r²SCAN predicts that xenotime-type holmium(III) arsenate (absolute temperature 300 K) has a lattice thermal conductivity (a) of 10 W/(m K), a lattice thermal conductivity (b) of 10 W/(m K) and a lattice thermal conductivity (c) of 13 W/(m K).

r2SCAN+rVV10 predicts that SrCaMgSbAs [Cmc21] (remark: without LO-TO splitting) has a highest zone-center phonon of 294 cm⁻¹.

r2SCAN and r2SCAN+rVV10 predicts that Cu2MgSiTe3S [Cm] has a highest polar longitudinal frequency of 452 cm-1.

r²SCAN gives AlVO4 [P63mc] a refractive indices for light polarised (across c) of 1.562 and a refractive indices for light polarised (along c) of 1.566.

r2SCAN+rVV10 gives SiAsSe3 [R-3] (absolute temperature 300 K) a cubic forces at classical thermal displacements percent of harmonic of 17, a four phonon percent of heat carrying phonons scattering of 15 and a tunnelling percent of conductivity of 8.

r²SCAN gives AuIrS2 [P63/mmc] a highest phonon frequency of 457 cm-1, a mean phonon frequency of 241 cm-1, a Debye temperature of the mean phonon frequency of 463 K, a widest phonon gap of 106 cm-1, a zero point energy of 44.9 meV/atom and an isochoric specific heat at 298 K of 0.191 J/(g K).

r2SCAN+U predicts that CaCrTi(PO4)3 [R3c] has a rms displacement along one axis at 0 K (Ca) of 0.053 Å, a rms displacement along one axis at 0 K (Cr) of 0.037 Å, a rms displacement along one axis at 0 K (Ti) of 0.038 Å, a rms displacement along one axis at 0 K (P) of 0.038 Å and a rms displacement along one axis at 0 K (O) of 0.061 Å.

r²SCAN predicts that Ba2Mg2B2TeO10 [Cmce] has a highest mode slope of 7.5 cm-1/GPa, a highest mode Gruneisen parameter of 0.60, a least Gruneisen parameter of modes from 50 cm-1 of -0.2 and a bulk modulus of 108 GPa.